MACE-MPA-0 (machine-learned potential) gives the neutral point defect V_Th in ThIr₂Ge₂ in P4/nmm (40-atom cell, from the pure elements) a defect formation energy of 4.53 eV.
WC predicts that the neutral point defect Oᵢ in HfZrAg in P4/nmm (24-atom cell, from the pure elements) (remark: doubtful: it includes the strain energy of another functional's geometry) has a defect formation energy of -5.97 eV.
GGA-PBEsol predicts that a neutral N vacancy (site 1 of 2) in Zr8Ga4CN3 in P-3m1 (48-atom cell, from the pure elements) has a defect formation energy of 4.79 eV.
HSE gives the neutral point defect Sᵢ in HfZrCS in R3m (28-atom cell, from the pure elements) (remark: doubtful: it includes the strain energy of another functional's geometry) a defect formation energy of 5.77 eV.
r²SCAN gives the neutral point defect Mg_Te in Mg₂TeO₅ in C2/c (48-atom cell, from the pure elements) a defect formation energy of 3.28 eV.
DFT-LDA gives the neutral point defect V_Sr (site 1 of 2) in Sr₂TlInI₆ in R3 (30-atom cell, from the pure elements) (remark: doubtful: it includes the strain energy of another functional's geometry) a defect formation energy of 4.94 eV.
HSE gives the neutral point defect V_Se (site 2 of 2) in ordered ScSe₀.₈S₀.₂ in Immm (30-atom cell, from the pure elements) (remark: doubtful: it includes the strain energy of another functional's geometry) a defect formation energy of 3.79 eV.
r²SCAN gives the neutral point defect Heᵢ in bismuth oxide in Pbcn (40-atom cell, Bi-rich) a defect formation energy of 0.77 eV.
SevenNet-l3i5 (machine-learned potential) gives the neutral point defect V_Co in Rb₂CoNi₂S₄ in Fmmm (36-atom cell, from the pure elements) a defect formation energy of 1.28 eV.
r²SCAN predicts that the neutral point defect Hᵢ in LaFeAl₁₁ in P1̄ (26-atom cell, from the pure elements) has a defect formation energy of 0.24 eV.
GGA-PBEsol predicts that the neutral point defect Oᵢ in SrAg₅ in F4̄3m (24-atom cell, Ag-rich) has a defect formation energy of -1.57 eV.
r2SCAN+D4 predicts that the neutral point defect N_C in Al₄CN₂O in I4̄2m (40-atom cell, from the pure elements) has a defect formation energy of -1.45 eV.